First-principles data

compound  case  theory  remark  result
amorphous HfO2 with 6.7 OH/nm²  reaction O-H* + Hf(OtBu)4 → O-Hf(OtBu)3* + tBuOH (Hf(OtBu)4 = tetrakis(tert-butoxo)hafnium) at a full inhibitor layer of (dimethylamino)trimethylsilane (bound by SiMe3(NMe2) + H* → SiC3H9* + C2H7N; 2.5 per nm²), cell footprint 1.19 nm², gas pressure set to 10 Pa  transition-state theory on optB88-vdW//r²SCAN+rVV10  not checked against measurements; a surface atom is drawn up, over an unknown barrier; an unconfirmed saddle; one patch of a glass that a learned potential made; the top may be a constrained point on the way into the layer; with estimated vibrations  log10 of the reverse rate constant in s⁻¹ (250 °C) 11.0; log10 of the reaction probability per collision (250 °C) -10.7
TiN(100) (clean surface)  reaction Ru(EtCp)(NC4H4) → C11H12NRu* + H* (by C-H scission, on the surface's metal atoms; Ru(EtCp)(NC4H4) = (ethylcyclopentadienyl)(pyrrolyl)ruthenium) at a full inhibitor layer of aniline (bound by aniline → C6H6N* + ½ H2; 4.5 per nm²), cell footprint 1.78 nm², gas pressure set to 10 Pa  transition-state theory on r²SCAN+rVV10  not checked against measurements; from a constrained structure, not a true saddle; its electronic state is in doubt; the inhibitors move aside, over an unknown barrier; with estimated vibrations  Arrhenius activation energy of the reaction from the adsorbed state (250 °C) 4.60 eV; log10 of the prefactor of the reaction from the adsorbed state in s⁻¹ (250 °C) 13.1; log10 of the rate constant of the reaction from the adsorbed state in s⁻¹ (250 °C) -31.2
clean a-Al2O3 surface  reaction Ru(tmm)(CO)3 → Ru(tmm)(CO)2* + CO (Ru(tmm)(CO)3 = tricarbonyl(trimethylenemethane)ruthenium) at a full inhibitor layer of aniline (bound by aniline → C6H6N* + H*; 2.7 per nm²), less one molecule per cell,, cell footprint 1.11 nm², gas pressure set to 10 Pa  transition-state theory on HSE06-D3(BJ)//r²SCAN+rVV10  not checked against measurements; an unconfirmed saddle; one patch of a glass that a learned potential made; with estimated vibrations  log10 of the net rate per site in s⁻¹, ignoring competing reactions (150 °C) -12.2; log10 of the net rate per site in s⁻¹, ignoring competing reactions (250 °C) -9.8; log10 of the net rate per site in s⁻¹, ignoring competing reactions (350 °C) -8.1
clean (110) surface of tungsten  HfCl4 adsorbed on a full inhibitor layer of benzoic acid (bound by PhCOOH → C7H5O2* + ½ H2; 2.0 per nm²), less one molecule per cell,, 1.48 nm² periodic slab model  transition-state theory on optB88-vdW//r²SCAN+rVV10  not checked against measurements; with estimated vibrations  Arrhenius activation energy of molecular desorption (250 °C) 3.12 eV; log10 of the rate constant of molecular desorption in s⁻¹ (150 °C) -18.8; log10 of the rate constant of molecular desorption in s⁻¹ (250 °C) -11.7; log10 of the rate constant of molecular desorption in s⁻¹ (350 °C) -6.9
clean (110) surface of molybdenum  bis(cyclopentadienyl)cobalt adsorbed, 1.12 nm² periodic slab model  RPBE//r²SCAN+rVV10  not checked against measurements; crowded by its periodic images; the adsorbed molecule has a nearly broken bond  molecular adsorption energy (negative if bound) -1.67 eV
clean (0001) surface of ruthenium  reaction [C4H9S]* + AlH3(NMe3) → H* + [C4H9S]AlH2(NMe3)* (AlH3(NMe3) = trihydrido(trimethylamine)aluminium) at a full inhibitor layer of butanethiol (bound by BuSH → C4H9S* + ½ H2; 5.7 per nm²), less one molecule per cell,, 1.57 nm² periodic slab model  rev-vdW-DF2//r²SCAN+rVV10  not checked against measurements; other bonds change too  reaction energy (from the separated reactants to the adsorbed products) -2.22 eV; reaction energy (from the separated reactants to the separated products) 0.63 eV
clean (111) surface of copper  reaction Ru(C6H6)(chd) → C12H13Ru* + H* (by C-H scission; Ru(C6H6)(chd) = (benzene)(1,3-cyclohexadiene)ruthenium) at a full inhibitor layer of aniline (bound by aniline → C6H6N* + ½ H2; 5.4 per nm²), cell footprint 1.48 nm², gas pressure set to 10 Pa  transition-state theory on r²SCAN+rVV10  not checked against measurements; a surface atom is drawn up, over an unknown barrier; from a constrained structure, not a true saddle; the final products' energy is unknown; with estimated vibrations  log10 of the net rate per site in s⁻¹, ignoring competing reactions (150 °C) -35.2; log10 of the net rate per site in s⁻¹, ignoring competing reactions (250 °C) -28.6; log10 of the net rate per site in s⁻¹, ignoring competing reactions (350 °C) -24.1
amorphous WO3 with an OH density of 4.1 nm⁻², as a model of native W oxide  reaction MoCl5 → MoCl4* + Cl* at a full inhibitor layer of acetic acid (bound by AcOH + OH* → C2H3O2* + H2O; 3.4 per nm²), 1.46 nm² periodic slab model  r²SCAN+rVV10  one patch of a glass that a learned potential made  reacting Mo-O distance at the transition state 2.08 Å; reacting Cl-W distance at the transition state 2.87 Å; reacting Mo-Cl distance at the transition state 2.45 Å; reacting O-W distance at the transition state 1.79 Å
methyl-terminated amorphous SiO2 with residual OH (2.8 Si-CH3 and 1.4 OH per nm²), a model of SiOCH  reaction O-H* + Ru(tmm)(CO)3 → O-Ru(CO)3(tmm·H)* (Ru(tmm)(CO)3 = tricarbonyl(trimethylenemethane)ruthenium) at a full inhibitor layer of 1,3-diisopropylimidazol-2-ylidene (bound by IiPr + H* → C9H17N2*; 0.7 per nm²), 1.45 nm² periodic slab model  r²SCAN+rVV10  one patch of a glass that a learned potential made; the slab may have a lower form  Bader charge of the reacting O atom at the transition state -1.44 e; Bader charge of the reacting H atom at the transition state 0.49 e; Bader charge of the reacting Ru atom at the transition state 1.00 e; Bader charge of the reacting C atom at the transition state -0.17 e
amorphous Si2N2O with 1.7 NH2, 3.4 OH and 3.4 NH per nm²  reaction N-H* + Hf(OtBu)4 → N-Hf(OtBu)3* + tBuOH (Hf(OtBu)4 = tetrakis(tert-butoxo)hafnium), 1.18 nm² cell  r²SCAN+rVV10  crowded by its periodic images; one patch of a glass that a learned potential made; the slab has a lower form  H-O distance at the transition state (a bond that the reaction forms) 1.19 Å; Hf-N distance at the transition state (a bond that the reaction forms) 2.29 Å; N-H distance at the transition state (a bond that the reaction breaks) 1.34 Å; lower bound on the transition state's imaginary frequency 962 cm-1
NH2/NH-terminated amorphous Si3N4 (4.3 NH2/nm², 4.3 NH/nm²)  reaction N-H* + MoCl5 → N-MoCl4* + HCl at a full inhibitor layer of phenol (bound by phenol → C6H5O* + H*; 1.7 per nm²), less one molecule per cell,, cell footprint 1.16 nm², gas pressure set to 10 Pa  transition-state theory on r²SCAN+rVV10  not checked against measurements; its edge-sharing tetrahedra may be unusually reactive; its electronic state is in doubt; one patch of a glass that a learned potential made; the slab has a lower form; with estimated vibrations  log10 of the net rate per site in s⁻¹, ignoring competing reactions (250 °C) 4.1; log10 of the net rate per site in s⁻¹, ignoring competing reactions (400 °C) 3.8; log10 of the net rate per site in s⁻¹, ignoring competing reactions (550 °C) 2.9
wurtzite CoO(0001) with 5.7 bridging OH per nm² (a model of cobalt's native oxide), carrying the product of O-H* + RuCpEt(CO)2 → O-RuEt(CO)2* + CpH  H2 adsorbed, 1.40 nm² periodic slab model  transition-state theory on r²SCAN+rVV10  not checked against measurements  Arrhenius activation energy of molecular desorption (250 °C) 0.03 eV; log10 of the prefactor of molecular desorption in s⁻¹ (250 °C) 13.1; log10 of the rate constant of molecular desorption in s⁻¹ (150 °C) 12.7; log10 of the rate constant of molecular desorption in s⁻¹ (250 °C) 12.8; log10 of the rate constant of molecular desorption in s⁻¹ (350 °C) 12.8; log10 of the rate constant of molecular desorption in s⁻¹ (450 °C) 12.9
product state of O-H* + RuCpEt(CO)2 → O-Ru(C5H5)(CO)2* + C2H6 on amorphous TiO2 with 4.1 OH per nm²  reaction Ru(C5H5)(CO)2* + H2 → RuH(C5H5)(CO)2* + H* (with that H on an atom that held the fragment), 1.46 nm² periodic slab model  ωB97M-V//r²SCAN+rVV10  not checked against measurements; one patch of a glass that a learned potential made  activation barrier (from the adsorbed state) 1.26 eV; transition-state energy (relative to the separated reactants) 1.14 eV
distorted cubic TaN(100), bare  reaction C4H12NSi* → CH3* + C3H9NSi* at a full inhibitor layer of bis(dimethylamino)dimethylsilane (bound by SiMe2(NMe2)2 → SiC4H12N* + C2H6N*; 1.3 per nm²), 1.54 nm² periodic slab model  transition-state theory on rev-vdW-DF2//r²SCAN+rVV10  r2SCAN+rVV10 missed its lab check on layers' densities and losses; a structure isn't fully relaxed; its electronic state is in doubt; the ideal slab's distortion is peculiar to this cell; with estimated vibrations  Arrhenius activation energy of the forward reaction (250 °C) 1.43 eV; log10 of the rate constant of the forward reaction in s⁻¹ (250 °C) -0.9; log10 of the forward rate per site in s⁻¹, ignoring the reverse reaction (250 °C) -0.9
hydroxylated rutile SnO2 (110) slab with 4.7 terminal OH/nm² and 4.7 bridging OH/nm²  reaction O-H* + MoF6 → O-MoF5* + HF, cell footprint 1.29 nm², gas pressure set to 10 Pa  transition-state theory on r²SCAN+rVV10  this method missed its lab check on sticking probabilities; a lower path may exist; a proton moves first, over the path's highest saddle; includes a surface proton's move; other bonds change too; sensitive to the slab's thickness  log10 of the net rate per site in s⁻¹, ignoring competing reactions (150 °C) 4.2; log10 of the net rate per site in s⁻¹, ignoring competing reactions (250 °C) 4.0; log10 of the net rate per site in s⁻¹, ignoring competing reactions (350 °C) 3.5; log10 of the net rate per site in s⁻¹, ignoring competing reactions (450 °C) 3.0
amorphous Ta2O5 at an OH density of 4.7 per nm² on which Ru(dmpd)2 has reacted with a surface O-H* to give O-Ru(dmpd)* and Hdmpd  H2 adsorbed, 1.27 nm² periodic slab model  HSE06-D3(BJ)//r²SCAN+rVV10  not checked against measurements; one patch of a glass that a learned potential made; the precursor's own reaction is doubtful; the reference surface relaxed to a lower form; the slab has a lower form  molecular adsorption energy (negative if bound) -0.43 eV
Cu2O(100) with 5.6×10¹⁴ cm⁻² bridging OH (copper native oxide model)  reaction butanal → butanal* (bound by its C and its O, with one of the surface's OH pulled off it and onto the C), 1.43 nm² periodic slab model  optB88-vdW//r²SCAN+rVV10  not checked against measurements  reaction energy (from the separated reactants to the adsorbed products) -0.82 eV
amorphous MoO3 with 4.1 OH per nm² (a model of molybdenum's native oxide), carrying the product of O-H* + Ru(C6H6)(chd) → O-Ru(C6H6)(chd·H)*  reaction Ru(C6H6)(chd·H)* + H2 → RuH(C6H6)* + chd·H2, 1.46 nm² periodic slab model  rev-vdW-DF2//r²SCAN+rVV10  not checked against measurements; a lower path may exist; one patch of a glass that a learned potential made; the precursor's own reaction is doubtful  activation barrier (from the adsorbed state) 1.57 eV; transition-state energy (relative to the separated reactants) 1.45 eV